Computed values

Crystal, System, Theory, Isotropic ¹⁴N hfcc [MHz], Axial part b of the ¹⁴N hyperfine interaction (A∥ = a_iso + 2b) [MHz], ¹⁴N nuclear quadrupole coupling constant [MHz], Spin density integrated over the atom's Voronoi cell [electrons]
2H-aluminum nitride, "Ta replacing Al (Ta_{Al}), charge 0, spin 1, about C3v symmetry, nucleus: N with 3 Al at 1.86 to 1.89 Å and 1 Ta at 2.04 Å, 2.04 Å from the atom with the most spin, mean of 3 alike", PBEsol on HSE06 geometries, -1.17, 1.29, 0.47, 0.088